Calculated properties

We ran r2SCAN+rVV10 on HfCl4 adsorbed on a full inhibitor layer of p-toluidine (bound by toluidine → C7H8N* + ½ H2; 2.0 per nm²) on bare W(110) surface (surface cell area 1.48 nm²) (remark: not checked against measurements) and found that its molecular adsorption energy (negative if bound) is -1.40 eV.
We ran rev-vdW-DF2//r2SCAN+rVV10 on bis(ethylcyclopentadienyl)ruthenium adsorbed on a full inhibitor layer of HCOOH (bound by HCOOH + OH* → CHO2* + H2O; 4.1 per nm²) on amorphous SiO2 with 4.1 OH per nm² (1.45 nm² cell) (remark: not checked against measurements; one patch of a glass that a learned potential made; the slab has a lower form) and found that its molecular adsorption energy (negative if bound) is -0.72 eV.
We ran r2SCAN+rVV10 on H2O adsorbed on a full inhibitor layer of benzaldehyde (bound by benzaldehyde → C7H5O* + ½ H2; 2.5 per nm²) on bare Ru(0001) surface (surface cell area 1.57 nm²) (remark: this method missed its lab check on layers' densities and losses; includes a rearrangement of the surface) and found that its molecular adsorption energy (negative if bound) is -0.74 eV.
We ran ωB97M-V//r2SCAN+rVV10 on HfCl4 adsorbed on a full inhibitor layer of acetic acid (bound by AcOH + NH2* → C2H3O2* + NH3; 4.3 per nm²), less one molecule per cell, on amorphous Si3N4 with 4.3 NH2 and 4.3 NH per nm² (1.16 nm² cell) (remark: not checked against measurements; one patch of a glass that a learned potential made; the slab has a lower form) and found that its molecular adsorption energy (negative if bound) is -2.32 eV.
We ran rev-vdW-DF2//r2SCAN+rVV10 on methoxo(methyl)bis(methylcyclopentadienyl)hafnium adsorbed on a full inhibitor layer of (dimethylamino)trimethylsilane (bound by SiMe3(NMe2) + H* → SiC3H9* + C2H7N; 2.5 per nm²), less one molecule per cell, on a-HfO2 with a surface OH coverage of 6.7 per nm² (surface cell area 1.19 nm²) (remark: not checked against measurements; one patch of a glass that a learned potential made) and found that its molecular adsorption energy (negative if bound) is -0.95 eV.
We ran rev-vdW-DF2//r2SCAN+rVV10 on tricarbonyl(2,3-dimethylbutadiene)ruthenium adsorbed on a full inhibitor layer of bis(dimethylamino)dimethylsilane (bound by SiMe2(NMe2)2 → SiC4H12N* + C2H6N*; 1.1 per nm²) on pristine (100) surface of TiN (surface cell area 1.78 nm²) (remark: not checked against measurements) and found that its molecular adsorption energy (negative if bound) is -0.52 eV.
We ran HSE06-D3(BJ)//r2SCAN+rVV10 on trimethylaluminium adsorbed on a full inhibitor layer of aniline (bound by aniline + OH* → C6H6N* + H2O; 4.5 per nm²), less one molecule per cell, on a-Al2O3 with a surface OH coverage of 7.2 per nm² (surface cell area 1.11 nm²) (remark: not checked against measurements; one patch of a glass that a learned potential made; the slab has a lower form) and found that its molecular adsorption energy (negative if bound) is -0.99 eV.
We ran r2SCAN+rVV10 on 1-hexyne adsorbed on bare Mo(110) surface (surface cell area 1.12 nm²) and found that its molecular adsorption energy (negative if bound) is -4.65 eV.
We ran r2SCAN+rVV10 on tetrakis(dimethylamido)hafnium adsorbed on a full inhibitor layer of bis(dimethylamino)dimethylsilane (bound by SiMe2(NMe2)2 + H* → SiC4H12N* + C2H7N; 2.0 per nm²), less one molecule per cell, on a-TiO2 with a surface OH coverage of 4.1 per nm² (surface cell area 1.46 nm²) (remark: not checked against measurements; one patch of a glass that a learned potential made) and found that its molecular adsorption energy (negative if bound) is -2.03 eV.
When MoO2Cl2 adsorbed on a full inhibitor layer of ethanol (bound by EtOH → C2H5O* + ½ H2; 4.7 per nm²) on bare Cu(111) surface (surface cell area 1.48 nm²) is calculated with optB88-vdW//r2SCAN+rVV10 (remark: not checked against measurements; the inhibitors move aside, over an unknown barrier), the molecular adsorption energy (negative if bound) is -1.58 eV.